crystal & space group & theory & average volume per atom [Å³/atom] \\
\hline
Ag5CuSn2 & Pm & PET-MAD-S 1.6 (machine-learned potential) & 18.1 \\